Formula; Space group; Case; Theory; Remark; Result
1T-HfS2; P-3m1, trigonal; Bi substituting for S (Bi(S)); DD-RSH-CAM; "a charge may not be stable; this method missed its lab check on levels"; "ZPL position for hole capture by a center of charge -1 1.47 eV; lattice relaxation energy for hole capture by the -1 charge state 0.39 eV; mean energy of the phonons coupled to hole capture by a centre of charge -1 23 meV; Huang–Rhys factor (lower bound) for hole capture in the -1 charge state 16.7; classical barrier for nonradiative hole capture in charge state -1 0.76 eV; PL band maximum ħω_max for radiative capture of a VBM hole in charge state -1 1.08 eV"
Ge-I; -; substitutional Mn (Mn(Ge)), at the measured lattice, charge -2, spin 5/2, about Td symmetry, nucleus: Mn with 4 Ge at 2.45 to 2.46 Å, part of the defect and with the most spin; DD-PBE0 on HSE06 geometries; "transition-metal guests' couplings missed their lab check; the orbital term is left out, and may be large"; "isotropic hyperfine constant a of ⁵⁵Mn -35.5 MHz; uniaxial hyperfine parameter b of manganese-55 (defined by A∥ = a + 2b) 0.00 MHz"
the third transition state in the aqueous cleavage of the Si-O bond of SiF3-OAl(OH)2(H2O) (a cluster model of a silicate of Al) by OH⁻; -; "3 further explicit waters, etchant at 1 mol/L, associative path; at this point: H transfer"; ωB97M-V/SMD//B3LYP-D4; -; "bond order (Wiberg) of the Si–O linkage to the departing fragment 0.63; IAO partial charge of the central Si 2.00 e; net atomic charge of the leaving O from IAO population analysis -0.96 e"
zinc-blende Ge0.5Si0.5; -; interstitial Au (Au(i)), modeled as ordered, q = +1 defects at 1E20/cm³, no phonon scattering by electrons or holes; r2SCAN + T-matrix and Boltzmann transport; "this method missed its lab check on dopants that give free carriers; may not be converged in the phonon mesh; the real, disordered material conducts heat much less well; rough, as an atom is too loosely held to be harmonic"; lattice thermal conductivity at 300 K with defect scattering from force-constant changes only (defect mass neglected) 52.9 W/m·K
tetragonal Ru2Al3; I4/mmm, tetragonal; vacancy-mediated Li diffusion, substitutional on the Ru site, paired with V_Ru; optB86b-vdW on r2SCAN geometries; "the same calculation in r2SCAN missed its lab check; an upper bound"; E_a for diffusion at constant c_v 2.75 eV
gas-phase conversion of MoO(CH3O)3Cl to MoO(CH3O)4 via protonolysis by CH3OH with release of HCl; -; -; ωB97M-V//ωB97X-D3(BJ); -; "Eckart tunnelling factor κ at 100 °C for the highest TS 1; Eckart tunnelling factor κ at 200 °C for the highest TS 1; Eckart tunnelling factor κ at 300 °C for the highest TS 1; Eckart tunnelling factor κ at 400 °C for the highest TS 1"
m-HfO2; -; Nb substituting for Hf neighboring In substituting for Hf (Nb(Hf)–In(Hf)), net magnetization 1 μB (q = -1), 2 μB (q = -2), metastable geometry for q = -1; HISS + one-dimensional multiphonon theory with HSE06 coupling; "the pair isn't bound at some charges; such values missed their lab check badly, and real capture can be far faster"; direct multiphonon electron capture cross-section at 300 K, charge state -1 1.6e-17 cm²
Br-precovered Mo(110) (5.3 Br per nm²) with adsorbed SiH(CH3)3; -; A = 1.12 nm²; rev-vdW-DF2; "this method missed its lab check on clean surfaces; the layer rearranges into a higher form than its reference, and a lower one may exist"; adsorbate binding energy (negative = attractive) -0.45 eV
a 2-atom Re cluster on 4H-SiC(0001), with one H on each top Si atom; -; lowest form found, including any reaction with the surface; r2SCAN+rVV10; "this method missed its lab check; it reacts with the surface, and a lower structure may well be missing"; "energy gain per atom on clustering of isolated adatoms (positive if clustering is favorable) 1.06 eV; formation energy per atom relative to the bulk metal 3.76 eV; E_b/n relative to isolated gas-phase atoms (positive = bound) 4.20 eV"
initially bare α-quartz SiO2(0001), closed by siloxane bridges, after adsorbing 2.8 HF per nm²; -; removal of one surface atom as H2O(g), 1.44 nm² cell; RPBE//r2SCAN+rVV10; "not checked against measurements; a rebuilt layer, which a real surface needn't reach; an upper bound"; minimum removal energy over the sites sampled, any ligands coming from the surface 1.77 eV
oxidation of the Si–Si bond in the silicon cluster model SiH(SiH3)F-SiH3 by ClO⁻ in aqueous solution; -; 3 more waters included explicitly, 1 mol dm⁻³ etchant, oxidation proceeds stepwise; ωB97M-V/C-PCM//B3LYP-D4; this method missed its lab check; "ΔG_RC relative to isolated reactants (T = 25 °C) 20.0 kJ mol⁻¹; ΔG_IM relative to the sum of the isolated reactants (adduct intermediate, T = 25 °C) -7.7 kJ mol⁻¹; Gibbs energy of the second transition state relative to the separated reactants (Si-O forms, Si-Si breaks and O-Cl breaks, 25 °C) 30.0 kJ/mol; G_rel of the product complex (25 °C, reference: infinitely separated reactants) -500.9 kJ mol⁻¹"
β-Ga2O3; C2/m; Cl on O's site next to Li on Ga's site, charge 0, spin 1/2, on the Ga site with 4 O at a mean 1.84 Å and the O site with 3 Ga at a mean 1.91 Å, about C1 symmetry, nucleus: Ga with 6 O at 1.92 to 2.08 Å, 2.0 Å from the atom with the most spin; HSE06; the isotropic part lacks core polarization; "Fermi contact term for ⁶⁹Ga -56.1 MHz; dipolar hyperfine coupling T(⁶⁹Ga) (A∥ = A_iso + 2T) -0.38 MHz"
interstitial Ge near the interface of HfO2/SiO2 on Si0.75Ge0.25(001) strained to Si; -; 7.0 Å into the Si0.75Ge0.25 from interface 4, the lower (001) face of Si0.75Ge0.25 against SiO2, bonded to 2 Ge + 4 Si at charge +2, bonded to 3 Si at charge -2, Fermi level at the VBM of Si0.75Ge0.25, against Ge; HISS; "one site in one model; not converged with the cell's size; not checked against measurements"; E^f (q = -2) 6.90 eV
gaseous BH(tBu)2⁻; -; doublet, anion of: bis(tert-butyl)borane; ωB97X-D3(BJ); "more diffuse functions might bind the anion more; the ion is at best metastable"; "B Hirshfeld charge -0.13 e; Hirshfeld charge of the monatomic H ligand on the B center -0.12 e; Hirshfeld charge on each tert-butyl ligand -0.37 e; spin population (Hirshfeld) of the boron atom 0.57; unpaired spin population on the terminal H of the central B from Hirshfeld analysis 0.05; Hirshfeld spin population on each tert-butyl ligand 0.19"
cubic Ir; Fm-3m, cubic; Ru-O pair (Ru on Ir's site and O off-centre on a vacant Ir site), supercell size: 108 sites; RPBE on rescaled r2SCAN geometries; "the same calculation in r2SCAN missed its lab check on indium's pairs in Cu and Ag; may include binding to the vacancy beside O"; binding energy (most stable structure identified, positive for attraction and negative for repulsion) 0.217 eV
cubic HfC; Fm-3m, cubic; vacancy-mediated In diffusion, substitutional on the Hf site, paired with V_Hf; r2SCAN; -; "Bader charge on In at the saddle point 0.95 e; μ(In) at the transition state 0 μB; relaxation volume ΔV_rel at the transition state 5.5 Å³; shortest In–C separation in the transition-state geometry 2.38 Å"